Computed values

Crystal; Case; Method; Shortest Ag-Ir distance [Å]; Bader charge of the Ag solute [e]; Expansion normal to the boundary, relative to the clean one [Å]
Ag at the Σ11 (113) symmetric tilt boundary about [1-10] in fcc Ir; substituting for Ir, 1.17 solute atoms per nm²; r²SCAN; 2.77; 0.21; 0.02